Computed values

Compound	Symmetry	Case	Theory	Remark	ε(+1/-1) − E_v [eV]	E_c − ε(+1/-1) [eV]	ε(-1/-2) − E_v [eV]	E_c − ε(-1/-2) [eV]
Al2GeSe	No. 122	Al-site vacancy	HSE06	further charges may be stable	0.72	1.10	1.56	0.25